Computed values

When Ge₁₅Si (Pm) (-4.5% [010] uniaxial strain) is calculated with GGA-PBEsol, the unit-cell edge length a is 7.004 angstrom, the cell parameter along the b axis is 3.830 angstrom, the c is 13.21 angstrom, the volumetric mass density is 5.234 g/cm3, the average distance from each atom to its closest neighbor is 2.419 angstrom and the d_min(Si–first shell) is 2.392 angstrom.
We ran GGA-PBEsol on HfSiO4 (Cmmm) (remark: doubtful) and found that its unit-cell edge length a is 6.329 angstrom and its average Hf-site bond length (6 nearest neighbors) is 2.049 angstrom.